Calculated properties

formula & symmetry & system & method & remark & result & measured \\
\hline
strontium pyroniobate (Sr$_{2}$Nb$_{2}$O$_{7}$) & C2/m & - & r2SCAN meta-GGA & - & lowest Γ-point phonon frequency excluding acoustic modes (imaginary reported as negative) 86.33 cm-1 & - \\
CrB3 & R-3m & - & TM & - & E$_{form}$ -0.3 eV/atom & - \\
ordered Al$_{0.5}$Ga$_{0.5}$As$_{0.25}$Sb$_{0.75}$ & Pmm2 & - & DFT (PBEsol) & - & average volume per atom 27 Å3/atom & - \\
Si1 Zn2 & P$\bar{3}$m1 & - & WC & - & calculated band-gap energy 0.0 eV & - \\
tantalum dioxyfluoride (TaO$_{2}$F) & Imma & - & HSE06 hybrid DFT & doubtful: it includes the strain energy of another functional's geometry & E$_{form}$ -3.1 eV/atom & - \\
SrMoO4 & C2/c & - & r2SCAN+D3(BJ)-ATM & - & E$_{form}$ -2.7 eV/atom & SrMoO4 (I41/a): formation enthalpy -370 kcal/mol (298 K) \\
Mg2In3AlO8 & R-3m & on the lattice of Cd2In3AlO8 & r2SCAN meta-GGA & - & mean nearest-neighbor separation 2.050 angstrom; mean distance d$_{avg}$ of the 4 nearest atoms from the Mg site 2.111 angstrom & - \\
tritin tetroxide (Sn$_{3}$O$_{4}$) & P2$_{1}$/c & - & optB86b-vdW & - & calculated minimum direct band gap 2.391 eV & - \\
Ca2SCl2 & R-3m & - & LMBJ & doubtful & directionally averaged hole effective mass (harmonic mean) 1.401 m₀ & - \\
Ge1 Pb1 Si2 Sn4 & Cm & (001) in-plane biaxial strain of +1.5% & DFT (PBEsol) & without LO-TO splitting & highest optical phonon frequency at Γ 343 cm-1 & - \\
Rb2LiBi & Cmcm & +1% biaxial strain in the (001) plane & DFT (PBEsol) & - & strain energy E$_{s}$ 0.590 meV/atom; mean in-plane normal stress in the tension-positive convention 0.232 GPa & - \\
Cl2 Cs1 & I4/mmm & - & MACE-MPA-0 (machine-learned potential) & - & average volume per atom 43 Å3/atom & - \\